Calculated properties

reaction Rh(acac)(cod)* → Rh(cod)* + acac* on Rh(111) precovered with 7.6 O per nm², 1.57 nm² cell, acac: acetylacetonate, cod: 1,5-cyclooctadiene
functional: harmonic transition-state theory on r2SCAN+rVV10//rev-vdW-DF2
remark: the same calculation in rev-vdW-DF2 missed its lab check on clean surfaces' barriers; the layer rearranges into a higher form than its reference, and a lower one may exist; the layer has a lower arrangement that the search missed; the search may have missed a lower arrangement of the layer; the slab's lower magnetic state isn't used; may be too fast, as any rise to the separated fragments isn't counted
log10(k_f/s⁻¹) at 200 °C: 2.3
log10(k_f/s⁻¹) at 300 °C: 4.3
log10(k_f/s⁻¹) at 400 °C: 5.6

formation of CH3O* and H* from CH3OH* on the Ir(111) slab with Cp preadsorbed at a surface density of 1.9 nm⁻², in-plane cell area 1.61 nm²
functional: harmonic transition-state theory on optB88-vdW//rev-vdW-DF2
remark: the same calculation in rev-vdW-DF2 missed its lab check on clean surfaces' barriers; the layer has a lower arrangement that the search missed
log10(k_f/s⁻¹) at 200 °C: 6.0
log10(k_f/s⁻¹) at 300 °C: 6.9
log10(k_f/s⁻¹) at 400 °C: 7.6
base-10 logarithm of the per-site reverse rate constant in s⁻¹ at 300 °C and unit coverages: 7.2

the reaction CH3CH2I* → C2H5* + I* on Mo(110) precovered with 1.7 PhEt per nm², 1.75 nm² cell, PhEt: ethylbenzene
functional: harmonic transition-state theory on optB88-vdW//rev-vdW-DF2
remark: the same calculation in rev-vdW-DF2 missed its lab check on clean surfaces' barriers; a structure isn't fully relaxed; the search may have missed a lower arrangement of the layer
log10(k_f/s⁻¹) at 200 °C: 11.0
log10(k_f/s⁻¹) at 300 °C: 11.4
log10(k_f/s⁻¹) at 400 °C: 11.7
base-10 logarithm of the per-site reverse rate constant in s⁻¹ at 300 °C and unit coverages: -5.2

reaction Ru(cymene)(tmm)* → Ru(tmm)* + cymene* on Ru(0001) precovered with 5.0 H per nm², 1.59 nm² cell, cymene: p-cymene, tmm: trimethylenemethane
functional: harmonic transition-state theory on r2SCAN+rVV10//rev-vdW-DF2
remark: the same calculation in rev-vdW-DF2 missed its lab check on clean surfaces' barriers; the search may have missed a lower arrangement of the layer; the saddle is mainly another motion than the bond's breaking; may be too fast, as any rise to the separated fragments isn't counted
log10(k_f/s⁻¹) at 200 °C: 3.7
log10(k_f/s⁻¹) at 300 °C: 5.3
log10(k_f/s⁻¹) at 400 °C: 6.3